* Zr15TcO32 in P1: DFT (r2SCAN) modulus of elasticity in shear 91 GPa, elastic modulus (E) 239 GPa